Calculated properties

LAK on r2SCAN geometries gives an O atom (bonded to 2 In, 1 Ga and 1 Zn at 1.85 to 2.52 Å) in amorphous InGaZnO4 cooled from the melt at 3 K/ps (defect-free, quenched sample 8) (remark: such values missed their lab check; a learned potential made the glass) a C_Q(¹⁷O) of 3.04 MHz.
DD-PBE0 on HSE06 geometries gives the Cu interstitial in alpha-quartz silicon dioxide (charge +2, spin 1/2, about C1 symmetry, nucleus: Cu with 4 O at 1.89 to 2.26 Å, part of the defect and with the most spin) (remark: transition-metal guests' couplings missed their lab check; the orbital term is left out, and may be large) an axial hyperfine parameter b of copper-63 (A∥ = a_iso + 2b) of 324 MHz.
HSE06 predicts that substitutional Zn on the Ga site next to substitutional O on the P site in zinc-blende gallium(III) phosphide (net spin 1 μB at charge -1 and 0 μB at charge -2) (remark: one charge is never the lowest (negative U); the pair isn't bound at some charges; such energies were too low in their lab check) has a vertical optical transition energy for electron ionization at q = -2 of 1.56 eV and a vertical luminescence energy for valence-band hole capture, initial defect charge -2 of 0.70 eV.
rev-vdW-DF2 predicts that further H atom added to Mo(110) with an existing H coverage of 8.0 atoms nm⁻² (1.12 nm² cell) (remark: this method missed its lab check on clean surfaces) has a formation energy E_f with respect to gaseous H2 of -0.65 eV and a ΔE_ads relative to the clean surface (positive = weaker adsorption) of 0.06 eV.
HSE06 gives a single tungsten vacancy in a freestanding 2H-WS2 monolayer at a biaxial tensile strain of 4% (remark: such values missed their lab check) a (0/-1) acceptor level above the valence band of 0.80 eV, a (0/-1) acceptor level below the conduction band of 0.57 eV, an absolute (0/-1) transition level (vacuum level = 0) of -5.08 eV, a (-1/-2) double acceptor level above the valence band of 1.69 eV, a (-1/-2) double acceptor level below the conduction band of -0.31 eV and an absolute (-1/-2) transition level (vacuum level = 0) of -4.20 eV.
r2SCAN+rVV10//rev-vdW-DF2 gives the reaction of adsorbed Ir(CH2CHCH2)(CO)3 with adsorbed H to give adsorbed Ir(CO)3 and CH3CHCH2 on silicon-terminated IrSi(011) (lattice constants b < a < c) (remark: the same calculation in rev-vdW-DF2 missed its lab check; a much lower path may exist; DFT didn't follow the whole path) a ΔE‡ from the separately adsorbed reactants of 1.98 eV.
RPBE//rev-vdW-DF2 predicts that an overlayer of C2H4 on Si-terminated MnP-type RhSi(011) (axes b < a < c) (1.58 nm² cell) (remark: not checked against measurements) has a mean adsorption energy (per adsorbate, negative for favorable adsorption) at a surface density of 0.6 nm⁻² of -0.53 eV, a mean adsorption energy (per adsorbate, negative for favorable adsorption) at a surface density of 4.4 nm⁻² of -0.25 eV and a mean adsorption energy (per adsorbate, negative for favorable adsorption) at a surface density of 5.1 nm⁻² of -0.26 eV.
r2SCAN+rVV10 predicts that a 4-atom Cu cluster on bare cubic TaN(100), distorted (lowest form found, unreacted with the surface) (remark: this method missed its lab check; the slab's magnetism may be an artefact; a soft, vacancy-free slab, unlike the real crystal) has an energy gain per atom on clustering of isolated adatoms (positive if clustering is favorable) of 0.74 eV, an E_detach (one atom to an isolated adatom) of 1.07 eV, a per-atom energy with the bulk metal as zero of 1.01 eV, an Eb = (E_slab + n E_atom − E_cluster/slab)/n of 3.13 eV and a fragmentation energy, N → 2 + 2 atoms, both fragments adsorbed of 0.99 eV.
scalar-relativistic Hartree-Fock gives a pair of neutral Ti and Ag atoms in vacuum (lowest electronic state found, head-on collision, by centre-of-mass energy) (remark: not checked against measurements) an internuclear separation at closest approach for E = 1 eV of 2.222 Å, an internuclear separation at closest approach for E = 3 eV of 1.986 Å, an internuclear separation at closest approach for E = 10 eV of 1.664 Å, an internuclear separation at closest approach for E = 30 eV of 1.360 Å, an internuclear separation at closest approach for E = 100 eV of 1.060 Å and an internuclear separation at closest approach for E = 300 eV of 0.818 Å.
r²SCAN predicts that brittle cleavage along a (111) sheet of In solutes occupying Si lattice sites in silicon (Fd-3m) (1.95 In per nm² or 1 per 4 primitive cells of the plane, neutral cell, cut between atomic planes 2.36 Å apart, with In on the relaxed surface after cleaving) (remark: may depend on the slab's thickness; may be a surface state) has an ionization energy from the highest occupied level of the In-containing surface of 4.27 eV.
r2SCAN+rVV10 predicts that a Hf atom (in C2H7HfNO; bonded to O and N, and to 3 O of the surface) of the adsorbed product of the step (O)2Hf(NMe2)2* + H2O → (O)2Hf(NMe2)(OH)* + HNMe2 (earlier: Hf(NMe2)4 binds at O-H and loses NMe2 as HNMe2, then the grafted group loses NMe2 as HNMe2 to another O-H) on hydroxylated monoclinic HfO2(-111) surface (2.3 terminal OH/nm², 2.3 bridging OH/nm²) (coverage 0.76 per nm²) (remark: the product may have lower forms) has a Hf–O bond length of 1.94 Å, a Hf–N bond length of 2.17 Å, a length of the shortest bond from hafnium to surface oxygen of 1.92 Å, a maximum bond length r_max(Hf–O_surf) of 2.38 Å and a height relative to the topmost heavy atom of the surface before adsorption of 0.6 Å.
rev-vdW-DF2 on r2SCAN+rVV10 geometries gives one Ga atom on free-standing monolayer 1H-MoS2 with one S vacancy in the upper face (remark: the same calculation in r2SCAN+rVV10 missed its lab check) a binding energy at the global-minimum site with respect to the free atom, positive if bound of 2.44 eV, a saddle-point energy for passing through, measured from the free-atom limit of 2.74 eV, an energy at the most stable site relative to an adatom on the pristine sheet of -1.12 eV and an energy of the penetration transition state referenced to the adatom on the pristine sheet of 4.05 eV.
scalar-relativistic MP2 gives a pair of neutral Ge and Rb atoms in vacuum (lowest electronic state found, relative to the separate atoms) (remark: not checked against measurements) an interaction energy at a separation of 1.5 Å of 21.49 eV, an interaction energy at a separation of 1.6 Å of 14.96 eV, an interaction energy at a separation of 1.8 Å of 7.390 eV, an interaction energy at a separation of 2 Å of 3.662 eV, an interaction energy at a separation of 2.2 Å of 1.694 eV and an interaction energy at a separation of 2.4 Å of 0.120 eV.
LAK on r2SCAN geometries predicts that an In atom (neighbours O at 2.05, 2.17, 2.19, 2.21 and 2.37 Å; H at 1.89 Å; nearest metal Ga at 3.11 Å; 1.89 Å from the defect) at an O vacancy holding two H (charge +2; as one H on metal and a hydroxyl; the missing O was bonded to 3 In and 1 Ga; nearest metals In at 2.1 Å, Ga at 2.1 Å, In at 2.4 Å, In at 2.6 Å and In at 3.3 Å) in amorphous In-Ga oxide (In:Ga = 2:1) (remark: such values missed their lab check, which had only other elements; a learned potential made the glass) has a ¹¹⁵In quadrupole coupling C_Q (eQV_zz/h) of -241 MHz and an EFG asymmetry parameter η of 0.59.
HSE06 predicts that interstitial C next to interstitial C in 4H-silicon carbide (4H polytype, charge +1, spin 1/2, about Cs symmetry, nucleus: Si with 4 C at 1.81 to 1.86 Å, 2.68 Å from the atom with the most spin) (remark: the isotropic part lacks core polarization) has an isotropic hyperfine constant a(²⁹Si) of -38.1 MHz and a silicon-29 dipolar hyperfine coupling constant (A∥ − A_iso)/2 of -18.9 MHz.
HSE06 predicts that a Zn vacancy next to substitutional Li on the Zn site in wurtzite zinc(II) oxide (in its lowest form at each charge) (remark: not checked against measurements) has a defect level E(-1/-2) − Ev, hydrostatic strain with ΔV/V₀ = -1.5% of 1.100 eV, a defect level E(-1/-2) − Ev, hydrostatic strain with ΔV/V₀ = +1.5% of 1.129 eV, a (-1/-2) charge transition level above the VBM at -2% biaxial strain in the (001) plane of 1.101 eV, a (-1/-2) charge transition level above the VBM at +2% biaxial strain in the (001) plane of 1.123 eV, a thermodynamic transition level (-1/-2) relative to the valence band maximum, uniaxial stress along [100] giving -1% strain, energetically preferred orientation of 1.091 eV and a thermodynamic transition level (-1/-2) relative to the valence band maximum, uniaxial stress along [100] giving +1% strain, energetically preferred orientation of 1.097 eV.